First-principles data

According to r²SCAN, Ba3MgSn3 in Pmmn has a formation energy of -0.77 eV per atom. According to r²SCAN, Ca4Al6O13 (calcium aluminum oxide) in I-43m (remark: with most of the surface rearranged) has an area-averaged γ of the equilibrium crystal shape (ECS) of 1.47 J/m2, a degree of flatness of the equilibrium particle shape of 1, a particle elongation (Gibbs–Wulff construction) of 1, a Wadell sphericity of the Wulff polyhedron of 0.97 and an energy of formation for a particle 5 nanometres in size of -3.114 eV per atom. According to r²SCAN+U, BiCuO2 (bismuth copper oxide) in P2_1/m has a net spin moment of 0.00 μ_B/atom. According to r²SCAN+rVV10, Hg8Mg2S9Se in P1 has a net spin moment of 0.00 μ_B/atom. At the r²SCAN level, BaCa(O2)2 in C2/m shows a density of 4.67 g/cm^3, a signed distance to the hull of all other phases (positive above) of 70 meV per atom and an E_coh per atom of 4.63 eV per atom. According to r²SCAN, CrNbO4 (chromium niobium oxide) in P-42_1m has a maximum local moment m_max of 2.40 Bohr magnetons, a spontaneous magnetization of 0.00 T and an energy of the lowest non-ferromagnetic order relative to the ferromagnetic state of -2 meV per magnetic atom. At the r²SCAN+rVV10, for its lowest face level, Ba4Te3 (barium telluride) in R-3m shows a surface energy γ of 0.35 J/m2 and a Φ of 2.69 eV. According to r²SCAN, Mg5SnV12O36 in C2/m has a density of 3.88 g/cm^3, a signed distance to the hull of all other phases (positive above) of 38 meV per atom and an E_coh per atom of 5.74 eV per atom.